Simulation summary

We ran r²SCAN on Li<sub>4</sub>Ag<sub>2</sub>F<sub>11</sub> (P-1, no. 2) and found that its theoretical E<sub>g</sub> is 0.5 eV.